AgCl6NaRh in P-31c, no. 163 by r2SCAN meta-GGA → plasma frequency 0.84 eV, rms Fermi velocity 1.20 ×10⁵ m/s, resistivity times mean free path 89.9 ×10⁻¹⁶ Ω m², lowest plasma frequency 0.76 eV, highest plasma frequency 0.98 eV, resistivity times mean free path along best axis 67.3 ×10⁻¹⁶ Ω m²
SrPt5Al2 in Immm by r2SCAN meta-GGA → plasma frequency 4.69 eV, rms Fermi velocity 7.14 ×10⁵ m/s, resistivity times mean free path 17.2 ×10⁻¹⁶ Ω m², lowest plasma frequency 3.66 eV, highest plasma frequency 5.34 eV, resistivity times mean free path along best axis 13.5 ×10⁻¹⁶ Ω m²
As4Cr3Fe in P2/m, no. 10 by r2SCAN meta-GGA → plasma frequency 3.08 eV, rms Fermi velocity 4.73 ×10⁵ m/s, resistivity times mean free path 26.7 ×10⁻¹⁶ Ω m², lowest plasma frequency 2.59 eV, highest plasma frequency 3.36 eV, resistivity times mean free path along best axis 23.3 ×10⁻¹⁶ Ω m²
Y4CuGa12 in Im-3m by r2SCAN meta-GGA → plasma frequency 4.28 eV, rms Fermi velocity 5.63 ×10⁵ m/s, resistivity times mean free path 16.9 ×10⁻¹⁶ Ω m²
B4LuTa in Immm, no. 71 by r2SCAN meta-GGA → plasma frequency 4.52 eV, rms Fermi velocity 8.34 ×10⁵ m/s, resistivity times mean free path 20.8 ×10⁻¹⁶ Ω m², lowest plasma frequency 4.42 eV, highest plasma frequency 4.62 eV, resistivity times mean free path along best axis 19.8 ×10⁻¹⁶ Ω m²
LaPt2Sn2 in P21/m by r2SCAN meta-GGA → plasma frequency 4.18 eV, rms Fermi velocity 5.50 ×10⁵ m/s, resistivity times mean free path 16.3 ×10⁻¹⁶ Ω m², lowest plasma frequency 2.84 eV, highest plasma frequency 4.74 eV, resistivity times mean free path along best axis 12.8 ×10⁻¹⁶ Ω m²
Ga6MgSn in P4/mmm, no. 123 by r2SCAN meta-GGA → plasma frequency 9.01 eV, rms Fermi velocity 12.9 ×10⁵ m/s, resistivity times mean free path 8.18 ×10⁻¹⁶ Ω m², lowest plasma frequency 8.84 eV, highest plasma frequency 9.09 eV, resistivity times mean free path along best axis 8.15 ×10⁻¹⁶ Ω m²
Br12Ca3In5 in P-62m, no. 189 by r²SCAN+rVV10 → plasma frequency 1.26 eV, rms Fermi velocity 3.34 ×10⁵ m/s, resistivity times mean free path 106 ×10⁻¹⁶ Ω m², lowest plasma frequency 0.72 eV, highest plasma frequency 1.93 eV, resistivity times mean free path along best axis 47.6 ×10⁻¹⁶ Ω m²